DFT results

We ran optB86b-vdW on a bilayer of WSSe (Se-W-S from the bottom) on WSSe (S-W-Se from the bottom) sliding from AbA BcB to AbA CaC stacking (layers pressed together at 4 GPa, registry given from bottom to top, anions as capital letters) (remark: not checked against measurements; sensitive to the choice of valence shells) and found that its shear-type domain boundary energy (Frenkel-Kontorova) is 1.485 eV/nm, its energy per unit length of a tensile strain soliton (FK model) is 2.338 eV/nm and its FK-model width of a tensile domain boundary is 4.27 nm.
When a parallel WSi2N4 bilayer sliding from AbBcBbA BcCaCcB to AbBcBbA CaAbAaC stacking (-4% in-plane biaxial strain, sites labeled bottom to top, uppercase for anions and lowercase for cations) is calculated with optB86b-vdW (remark: not checked against measurements), the shear-type domain boundary energy (Frenkel-Kontorova) is 1.447 eV/nm, the energy per unit length of a tensile strain soliton (FK model) is 2.508 eV/nm and the FK-model width of a tensile domain boundary is 15.04 nm.